Bi2Se2IBr in No. 6 | rVV10 | maximum zone-centre vibrational frequency of the computational cell 166.5 cm^-1 | enthalpy of mixing ΔH_mix from the P21/m end members BiSeI and BiSeBr 0.298 meV atom⁻¹
Ga3AsN2 in No. 36 | GGA-PBEsol | maximum zone-centre vibrational frequency of the computational cell 597.4 cm^-1 | enthalpy of mixing ΔH_mix from the P63mc end members GaN and GaAs 154.9 meV atom⁻¹
RbMgAsBr3Cl3 in P1 | HSE06 | maximum zone-centre vibrational frequency of the computational cell 300.8 cm^-1 | enthalpy of mixing ΔH_mix from the P312 end members RbMgAsCl6 and RbMgAsBr6 0.051 meV atom⁻¹
CaGeCl4 in No. 12 | LDA | maximum zone-centre vibrational frequency of the computational cell 296.1 cm^-1
BaSrZnTeO6 in No. 8 | r2SCAN+D4 | maximum zone-centre vibrational frequency of the computational cell 731.7 cm^-1
PbCdSn2TeSe3 in No. 47 | PET-MAD-S 1.6 (machine-learned potential) | maximum zone-centre vibrational frequency of the computational cell 137.7 cm^-1 | enthalpy of mixing ΔH_mix from the Pmmm end members PbCdSn2Se4 and PbCdSn2Te4 13.21 meV atom⁻¹
K2MgZn2Se4 in No. 12 | r²SCAN | maximum zone-centre vibrational frequency of the computational cell 279.5 cm^-1
Ba2SrIn2P4 in No. 12 | HSE06 | maximum zone-centre vibrational frequency of the computational cell 316.1 cm^-1
Li4Sr3SnGeN6 in Cm | HSE06 | maximum zone-centre vibrational frequency of the computational cell 746.9 cm^-1
BaAg2SiS4 in No. 121 | HSE06 | maximum zone-centre vibrational frequency of the computational cell 518.7 cm^-1
KNaAl2Po3Te in C2 | HSE06 | maximum zone-centre vibrational frequency of the computational cell 323.4 cm^-1 | enthalpy of mixing ΔH_mix from the Fmm2 end members Na2Al2Po3Te and K2Al2Po3Te 7.102 meV atom⁻¹
CeZrPd2Sb2 in No. 12, -1.5% strain applied along the [11-20] axis | GGA-PBEsol | maximum zone-centre vibrational frequency of the computational cell 211.6 cm^-1 | highest spin magnetic moment among all atomic sites 0.691 Bohr magnetons | strain-induced change in total energy 1.879 meV atom⁻¹ | stress along the uniaxial loading direction (positive for tension) -1.888 GPa